Within AM05, ordered Ga₀.₈Al₀.₂As(010) surface (space group Cm) (4.1 Å film) is found to have an ionization potential (IP) of 5.20 eV.
Within rSCAN, a thin film exposing the (100) face of niobium trialuminide (about 8 Å thick, with W for the outermost Al) is found to have a vacuum work function of 5.01 eV.
Within PBE, intermetallic Fe₃Pd(010) surface (space group Cmmm) (6.3 Å film) is found to have a theoretical E_gap of 0.00 eV.
Ga-site Zn (site 2 of 3) in ordered Ga₁.₅Al₀.₅O₃ (space group Cm) (11.1% Zn) was studied in PBEsol, where its net spin magnetic moment per cell equals 1 μB and its highest spin moment of any atom equals 0.125 μB.
Within PBEsol, the (11-20) surface of NiAs-type CrTe (space group P63/mmc) (8.1 Å film) is found to have a vacuum work function of 4.30 eV.
Within PET-OMat-S (machine-learned potential), the (111) surface of L12 MnPt3 (space group Pm-3m) (4.4 Å film) is found to have a surface energy γ of 1.57 J m-2.
Neutral Te on the Ga site in a sheet of gallium telluride (36-atom cell, Te-rich) was studied in PBE+D3 (remark: doubtful: it includes the strain energy of another functional's geometry), where its formation energy E_f equals 1.74 eV.
Within PBEsol, hexagonal sodium antimonide(0001) surface (9.5 Å film) is found to have an ionization potential (IP) of 2.86 eV. In the lab, Na3Sb (P63/mmc) shows an ionisation energy of 3.1 eV (film, effective photoemission threshold of photocathode).
cesium hexachlorostannate (space group I4/mmm) was studied in PBE+D3(BJ) (remark: doubtful), where its directional harmonic mean hole mass ⟨1/mh*⟩⁻¹ equals 1.710 m0.
Within mBJ, ordered Mg₀.₂₅Cd₀.₇₅O (space group Pm) is found to have a directional harmonic mean hole mass ⟨1/mh*⟩⁻¹ of 1.085 m0.
La-site Ba in intermetallic LaPt₅ (space group P6/mmm) (1 in 6) was studied in PBE (remark: doubtful: it includes the strain energy of another functional's geometry), where its substitution energy E_sub equals 1.51 eV.
Within PBEsol+D3(BJ)+SOC, an ultrathin sheet of SnSTe (space group P3m1) (3 layers) is found to have an average DOS within approximately ±0.2 eV of the Fermi level of 0.328 states/eV per atom.